Computed values

ZrO2 with the monoclinic P21/c structure and dual cation substitution by Sr (6.25%) and Nb (12.5%), zero stress, one Zr26Nb4Sr2O64 special quasirandom structure (SQS)
functional: r2SCAN+rVV10
remark: not checked against measurements
mean electronic dielectric constant: 5.01

6-layer MoS2 stack with AbA CaC AbA BcB AbA BcB stacking, sites labeled bottom to top, uppercase for anions and lowercase for cations
functional: optB86b-vdW
remark: not checked against measurements
interlayer gap d between layers 1 and 2 from the bottom, measured between facing atomic planes: 3.039 Å
interlayer gap d between layers 2 and 3 from the bottom, measured between facing atomic planes: 3.036 Å
interlayer gap d between layers 3 and 4 from the bottom, measured between facing atomic planes: 3.035 Å
interlayer gap d between layers 4 and 5 from the bottom, measured between facing atomic planes: 3.036 Å
interlayer gap d between layers 5 and 6 from the bottom, measured between facing atomic planes: 3.039 Å